Calculated properties

Compound & Space group & Case & Theory & Remark & Result \\
\hline
cubic Co & Fm-3m & suspended (111)-oriented film, 1 nm in thickness,, at 300 K, for charge transport in the [10-1] direction in a slab of 5 atomic planes & r²SCAN on rescaled PBEsol geometries & not checked against measurements; a lower magnetic state may have been missed & ballistic electrical conductance per unit transverse length 15.4 G₀/nm; ballistic conductance normalised to cross-sectional area 1.18 ×10¹⁵ S/m²; area-normalized ballistic conductance relative to bulk 0.905; fraction of bulk conductivity at the same constant scattering time 0.872; relative contribution of the majority spin channel to the total ballistic conductance 50 % \\
NiAl & Pm-3m & free-standing 0.4 nm thick (110) film, 2 atomic layers, 300 K, current along [001] & PBEsol on rescaled r²SCAN geometries & not checked against measurements & ballistic electrical conductance per unit transverse length 7.18 G₀/nm; ballistic conductance normalised to cross-sectional area 1.37 ×10¹⁵ S/m²; area-normalized ballistic conductance relative to bulk 1.38; fraction of bulk conductivity at the same constant scattering time 0.883 \\
cubic Rh & Fm-3m & suspended (110)-oriented film, 0.67 nm in thickness,, 5 layers of atoms, upper face decorated with ordered fluorine adatoms (9.8 nm⁻²), J ∥ [1-10], T = 300 K & DFT (r2SCAN) & not checked against measurements; magnetic here, unlike the bulk, perhaps spuriously; functionals differ widely on its moments & ballistic electrical conductance per unit width with a rigid -0.2 eV shift of the Fermi level 12.6 G₀/nm; ballistic electrical conductance per unit width with a rigid -0.1 eV shift of the Fermi level 12.3 G₀/nm; ballistic electrical conductance per unit width with a rigid +0.1 eV shift of the Fermi level 11.5 G₀/nm; ballistic electrical conductance per unit width with a rigid +0.2 eV shift of the Fermi level 12.1 G₀/nm \\
cubic Ir & Fm-3m & suspended (110)-oriented film, 0.95 nm in thickness,, at 300 K, for charge transport in the [1-10] direction in a slab of 7 atomic planes & PBEsol on rescaled r²SCAN geometries & not checked against measurements & ballistic electrical conductance per unit width with a rigid -0.2 eV shift of the Fermi level 20.1 G₀/nm; ballistic electrical conductance per unit width with a rigid -0.1 eV shift of the Fermi level 20.7 G₀/nm; ballistic electrical conductance per unit width with a rigid +0.1 eV shift of the Fermi level 19.0 G₀/nm; ballistic electrical conductance per unit width with a rigid +0.2 eV shift of the Fermi level 19.5 G₀/nm \\
cubic AlRh & Pm-3m & suspended (100)-oriented film, 1.04 nm in thickness,, 7 atomic planes, both outermost planes Al, [010] transport at 300 K & DFT (r2SCAN) & not checked against measurements; the relaxation wasn't fully converged; magnetic here, unlike the bulk, perhaps spuriously; functionals differ widely on its moments & ballistic electrical conductance per unit width with a rigid -0.2 eV shift of the Fermi level 7.84 G₀/nm; ballistic electrical conductance per unit width with a rigid -0.1 eV shift of the Fermi level 8.87 G₀/nm; ballistic electrical conductance per unit width with a rigid +0.1 eV shift of the Fermi level 10.7 G₀/nm; ballistic electrical conductance per unit width with a rigid +0.2 eV shift of the Fermi level 11.5 G₀/nm \\
tetragonal MoSi2 & I4/mmm & suspended (110)-oriented film, 1.81 nm in thickness,, 8 layers of atoms, upper face decorated with ordered oxygen adatoms (5.6 nm⁻²), J ∥ [1-1-1], T = 300 K & RPBE on rescaled r²SCAN geometries & not checked against measurements & ballistic electrical conductance per unit width with a rigid -0.2 eV shift of the Fermi level 5.22 G₀/nm; ballistic electrical conductance per unit width with a rigid -0.1 eV shift of the Fermi level 4.56 G₀/nm; ballistic electrical conductance per unit width with a rigid +0.1 eV shift of the Fermi level 6.55 G₀/nm; ballistic electrical conductance per unit width with a rigid +0.2 eV shift of the Fermi level 6.73 G₀/nm \\
cubic Mo & Im-3m & suspended (110)-oriented film, 1.12 nm in thickness,, 5 layers of atoms, upper face decorated with ordered hydrogen adatoms (7.1 nm⁻²), J ∥ [1-1-1], T = 300 K & DFT (r2SCAN) & not checked against measurements & ballistic electrical conductance per unit width with a rigid -0.2 eV shift of the Fermi level 15.3 G₀/nm; ballistic electrical conductance per unit width with a rigid -0.1 eV shift of the Fermi level 15.8 G₀/nm; ballistic electrical conductance per unit width with a rigid +0.1 eV shift of the Fermi level 17.9 G₀/nm; ballistic electrical conductance per unit width with a rigid +0.2 eV shift of the Fermi level 19.5 G₀/nm \\
orthorhombic NiSi & Pnma & suspended (010)-oriented film, 1.17 nm in thickness,, 7 layers of atoms, upper face decorated with ordered oxygen adatoms (3.5 nm⁻²), J ∥ [001], T = 300 K & PBEsol on rescaled r²SCAN geometries & not checked against measurements & ballistic electrical conductance per unit width with a rigid -0.2 eV shift of the Fermi level 4.73 G₀/nm; ballistic electrical conductance per unit width with a rigid -0.1 eV shift of the Fermi level 5.20 G₀/nm; ballistic electrical conductance per unit width with a rigid +0.1 eV shift of the Fermi level 5.48 G₀/nm; ballistic electrical conductance per unit width with a rigid +0.2 eV shift of the Fermi level 5.09 G₀/nm \\
tetragonal TiAl3 & I4/mmm & suspended (112)-oriented film, 0.23 nm in thickness,, D022 structure, 1 atomic layer, 300 K, current along [1-10] & DFT (r2SCAN) & not checked against measurements; magnetic here, unlike the bulk, perhaps spuriously & ballistic electrical conductance per unit transverse length 2.57 G₀/nm; ballistic conductance normalised to cross-sectional area 0.872 ×10¹⁵ S/m²; area-normalized ballistic conductance relative to bulk 1.77; fraction of bulk conductivity at the same constant scattering time 1.91; relative contribution of the majority spin channel to the total ballistic conductance 51 % \\
tetragonal Al2Cu & I4/mcm & suspended (110)-oriented film, 1.41 nm in thickness,, atomic layers: 13, termination: Al on both faces, as-cut spacing to next Al layer: 1.35 Å, temperature: 300 K, transport direction: [1-1-1] & DFT (r2SCAN) & not checked against measurements & ballistic electrical conductance per unit width with a rigid -0.2 eV shift of the Fermi level 14.4 G₀/nm; ballistic electrical conductance per unit width with a rigid -0.1 eV shift of the Fermi level 14.1 G₀/nm; ballistic electrical conductance per unit width with a rigid +0.1 eV shift of the Fermi level 13.9 G₀/nm; ballistic electrical conductance per unit width with a rigid +0.2 eV shift of the Fermi level 12.9 G₀/nm \\
Ta & Im-3m & free-standing 0.7 nm thick (110) film, 3 atomic layers, with 6.5 N atoms/nm² adsorbed in an ordered layer on the top face, 300 K, current along [1-1-1] & PBEsol + non-self-consistent spin-orbit coupling on rescaled r²SCAN geometries & not checked against measurements & ballistic electrical conductance per unit width with a rigid -0.2 eV shift of the Fermi level 8.28 G₀/nm; ballistic electrical conductance per unit width with a rigid -0.1 eV shift of the Fermi level 8.17 G₀/nm; ballistic electrical conductance per unit width with a rigid +0.1 eV shift of the Fermi level 7.53 G₀/nm; ballistic electrical conductance per unit width with a rigid +0.2 eV shift of the Fermi level 8.55 G₀/nm \\
cubic Pt & Fm-3m & suspended (111)-oriented film, 0.68 nm in thickness,, at 300 K, for charge transport in the [10-1] direction in a slab of 3 atomic planes & r²SCAN on rescaled PBEsol geometries & not checked against measurements & ballistic electrical conductance per unit transverse length 16.1 G₀/nm; ballistic conductance normalised to cross-sectional area 1.82 ×10¹⁵ S/m²; area-normalized ballistic conductance relative to bulk 0.896; fraction of bulk conductivity at the same constant scattering time 0.730 \\
cubic W & Im-3m & suspended (110)-oriented film, 1.35 nm in thickness,, at 300 K, for charge transport in the [1-1-1] direction in a slab of 6 atomic planes & PBEsol on rescaled r²SCAN geometries & not checked against measurements & ballistic electrical conductance per unit transverse length 20.1 G₀/nm; ballistic conductance normalised to cross-sectional area 1.16 ×10¹⁵ S/m²; area-normalized ballistic conductance relative to bulk 1.22; fraction of bulk conductivity at the same constant scattering time 1.00 \\
MoP & P-6m2 & free-standing 1.75 nm thick (0001) film, 11 atomic layers, both faces Mo-terminated, with 5.5 O atoms/nm² adsorbed in an ordered layer on the top face, 300 K, current along [11-20] & DFT (r2SCAN) & not checked against measurements & ballistic electrical conductance per unit transverse length 11.2 G₀/nm; ballistic conductance normalised to cross-sectional area 0.494 ×10¹⁵ S/m²; area-normalized ballistic conductance relative to bulk 0.824; fraction of bulk conductivity at the same constant scattering time 0.526; ballistic conductance relative to the clean film along the same crystal direction 0.893 \\
hexagonal Os & P63/mmc & suspended (10-10)-oriented film, 0.71 nm in thickness,, 6-atomic-layer slab, Os termination on both sides, each cut 0.79 Å above the adjacent layer, 300 K, current ∥ [0001] & RPBE on rescaled r²SCAN geometries & not checked against measurements; functionals differ widely on its moments & ballistic electrical conductance per unit transverse length 13.1 G₀/nm; ballistic conductance normalised to cross-sectional area 1.41 ×10¹⁵ S/m²; area-normalized ballistic conductance relative to bulk 0.997; fraction of bulk conductivity at the same constant scattering time 0.480 \\
cubic NiSi2 & Fm-3m & suspended (111)-oriented film, 4.04 nm in thickness,, 39-atomic-layer slab, both surfaces Si-terminated, unrelaxed spacing of 0.78 Å to the subsurface Ni layer, T = 300 K, transport along [10-1] & DFT (r2SCAN) & not checked against measurements & ballistic electrical conductance per unit width with a rigid -0.2 eV shift of the Fermi level 21.7 G₀/nm; ballistic electrical conductance per unit width with a rigid -0.1 eV shift of the Fermi level 23.5 G₀/nm; ballistic electrical conductance per unit width with a rigid +0.1 eV shift of the Fermi level 26.8 G₀/nm; ballistic electrical conductance per unit width with a rigid +0.2 eV shift of the Fermi level 28.4 G₀/nm \\
cubic Ag & Fm-3m & suspended (111)-oriented film, 2.37 nm in thickness,, at 300 K, for charge transport in the [1-21] direction in a slab of 10 atomic planes & RPBE on rescaled r²SCAN geometries & not checked against measurements & ballistic electrical conductance per unit width with a rigid -0.2 eV shift of the Fermi level 24.7 G₀/nm; ballistic electrical conductance per unit width with a rigid -0.1 eV shift of the Fermi level 25.1 G₀/nm; ballistic electrical conductance per unit width with a rigid +0.1 eV shift of the Fermi level 25.4 G₀/nm; ballistic electrical conductance per unit width with a rigid +0.2 eV shift of the Fermi level 25.9 G₀/nm \\
cubic AlIr & Pm-3m & suspended (100)-oriented film, 0.45 nm in thickness,, 3 atomic planes, both outermost planes Al, [011] transport at 300 K & PBEsol + non-self-consistent spin-orbit coupling on rescaled r²SCAN geometries & not checked against measurements & ballistic electrical conductance per unit transverse length 4.67 G₀/nm; ballistic conductance normalised to cross-sectional area 0.806 ×10¹⁵ S/m²; area-normalized ballistic conductance relative to bulk 2.63; fraction of bulk conductivity at the same constant scattering time 1.79 \\
cubic CoSi & P213 & suspended (100)-oriented film, 0.44 nm in thickness,, thickness: 8 atomic layers, termination on both faces: Co/Si cut 0.87 Å above the next Co/Si layer, temperature: 300 K, current direction: less conductive in-plane <100> & PBEsol + non-self-consistent spin-orbit coupling on rescaled r²SCAN geometries & not checked against measurements; the relaxation wasn't fully converged; functionals differ widely on its moments & ballistic electrical conductance per unit transverse length 1.90 G₀/nm; ballistic conductance normalised to cross-sectional area 0.336 ×10¹⁵ S/m²; area-normalized ballistic conductance relative to bulk 4.53; fraction of bulk conductivity at the same constant scattering time 5.73 \\
Cu & Fm-3m & free-standing 0.18 nm thick (100) film, 1 atomic layer, 300 K, current along [001] & RPBE on rescaled r²SCAN geometries & not checked against measurements & ballistic electrical conductance per unit transverse length 3.10 G₀/nm; ballistic conductance normalised to cross-sectional area 1.31 ×10¹⁵ S/m²; area-normalized ballistic conductance relative to bulk 1.25; fraction of bulk conductivity at the same constant scattering time 1.32 \\
hexagonal Ru & P63/mmc & suspended (10-10)-oriented film, 0.23 nm in thickness,, 2-atomic-layer slab, Ru termination on both sides, each cut 0.78 Å above the adjacent layer, 300 K, current ∥ [0001] & RPBE on rescaled r²SCAN geometries & not checked against measurements; the relaxation wasn't fully converged & ballistic electrical conductance per unit width with a rigid -0.2 eV shift of the Fermi level 5.62 G₀/nm; ballistic electrical conductance per unit width with a rigid -0.1 eV shift of the Fermi level 5.91 G₀/nm; ballistic electrical conductance per unit width with a rigid +0.1 eV shift of the Fermi level 5.80 G₀/nm; ballistic electrical conductance per unit width with a rigid +0.2 eV shift of the Fermi level 5.09 G₀/nm \\
cubic AlPt & P213 & suspended (100)-oriented film, 0.49 nm in thickness,, thickness: 4 atomic layers, termination on both faces: Al/Pt cut 0.92 Å above the next Al/Pt layer, temperature: 300 K, current direction: more conductive in-plane <100> & DFT (r2SCAN) & not checked against measurements & ballistic electrical conductance per unit transverse length 4.24 G₀/nm; ballistic conductance normalised to cross-sectional area 0.674 ×10¹⁵ S/m²; area-normalized ballistic conductance relative to bulk 3.33; fraction of bulk conductivity at the same constant scattering time 4.01 \\
cubic CoSi2 & Fm-3m & suspended (100)-oriented film, 1.24 nm in thickness,, conduction along [001] at 300 K, ordered array of 7.1 hydrogen adatoms per nm² on the upper face of 9 atomic layers ending in silicon on both sides & RPBE on rescaled r²SCAN geometries & not checked against measurements & ballistic electrical conductance per unit transverse length 12.1 G₀/nm; ballistic conductance normalised to cross-sectional area 0.748 ×10¹⁵ S/m²; area-normalized ballistic conductance relative to bulk 0.950; fraction of bulk conductivity at the same constant scattering time 0.733; ballistic conductance relative to the clean film along the same crystal direction 0.817 \\
cubic Al & Fm-3m & suspended (111)-oriented film, 1.15 nm in thickness,, 5 layers of atoms, upper face decorated with ordered fluorine adatoms (7.3 nm⁻²), J ∥ [1-21], T = 300 K & PBEsol on rescaled r²SCAN geometries & not checked against measurements & ballistic electrical conductance per unit width with a rigid -0.2 eV shift of the Fermi level 15.4 G₀/nm; ballistic electrical conductance per unit width with a rigid -0.1 eV shift of the Fermi level 16.3 G₀/nm; ballistic electrical conductance per unit width with a rigid +0.1 eV shift of the Fermi level 17.4 G₀/nm; ballistic electrical conductance per unit width with a rigid +0.2 eV shift of the Fermi level 17.7 G₀/nm \\